r2SCAN meta-GGA predicts that Tl3Sc2PuS6 (thallium scandium plutonium sulfide) in No. 12 has a largest spin moment within a sphere of 4.69 μB. HSE06 hybrid DFT predicts that Rb2SrNpS4 (rubidium strontium neptunium sulfide) in No. 10 has a calculated band gap of 2.3 eV. r2SCAN+rVV10 gives C9H14Cl6N2O4 in No. 4 an electrons per atom (filled shells, C 2p) of 2.5, a band centre from the valence band top (filled shells, C 2p) of -5.02 eV, an electrons per atom (filled shells, H 1s) of 0.6, a band centre from the valence band top (filled shells, H 1s) of -5.39 eV, an electrons per atom (filled shells, O 2p) of 4.7 and a band centre from the valence band top (filled shells, O 2p) of -2.46 eV. r2SCAN meta-GGA gives the V-Fe-In compound V6FeIn in No. 200 a reflectance (450 nm) of 58 %, a reflectance (550 nm) of 61 %, a reflectance (633 nm) of 65 % and a reflectance (650 nm) of 66 %. HSE06 hybrid DFT gives MgZnMoO4 in Imma a calculated least direct gap of 1.87 eV. r2SCAN+rVV10 gives Cs3NaTe2 in Ibam an electrons per atom (filled shells, Cs 5p) of 6.0, a band centre from the valence band top (filled shells, Cs 5p) of -8.64 eV, an electrons per atom (filled shells, Te 5s) of 1.8, a band centre from the valence band top (filled shells, Te 5s) of -8.98 eV, an electrons per atom (filled shells, Te 5p) of 5.3 and a band centre from the valence band top (filled shells, Te 5p) of -0.45 eV. r2SCAN meta-GGA predicts that the La-Mn-Al compound La2MnAl3 in No. 166 has a bulk modulus of 65 GPa. r2SCAN meta-GGA predicts that the Sr-Ag-Al compound SrAg2Al2 in No. 129 has a permittivity at 633 nm (ε1) of -15 and a permittivity at 633 nm (ε2) of 13.